DFT results

crystal	symmetry	system	functional	formation energy E_f [eV]
SnPt₃S₄Se₄	P3m1	neutral Sn-on-Pt antisite defect (site 2 of 3), 36-site supercell, all Δμ = 0 relative to the elemental phases	rVV10	0.1
YLu2ScO6	R3	neutral Lu vacancy (site 2 of 2), 30-atom cell, from the pure elements	DFT-r2SCAN	14.2